Calculated properties

At the r2SCAN+rVV10 level, Sr₅Tl₃ in I4/mcm shows a calculated energy gap of 0.00 eV.